First-principles data

We ran HSE06 hybrid DFT on monoclinic LiSr₃OsO₆ (space group C2/c) and found that its calculated minimum direct energy gap is 2.85 eV. We ran r2SCAN meta-GGA on rhombohedral LiLuScTaO₆ (space group R3) and found that its atomic volume is 12 A^3/atom.